Computed values

dehydrated amorphous SiO₂ surface exposing strained silicon atoms and bearing 1.4 free OH groups per square nanometer, N atom (bonded to 2 C and Hf, and to Si of the surface) of intact adsorbed Hf(NEtMe)4, adsorbed at an areal density of 0.69/nm²
functional: r²SCAN ΔSCF on r²SCAN+rVV10 geometries
remark: not checked against measurements; one small patch, and a learned potential made the glass; the surface is metastable, as it has a lower form; at best metastable, as a reacted form is lower
core-level N 1s binding-energy shift (relative to N bonded to 2 C and Hf in gaseous Hf(NEtMe)4): 2.03 eV
initial-state part of the N 1s shift (relative to N bonded to 2 C and Hf in gaseous Hf(NEtMe)4): 2.60 eV
final-state (screening) part of the N 1s shift (relative to N bonded to 2 C and Hf in gaseous Hf(NEtMe)4): -0.57 eV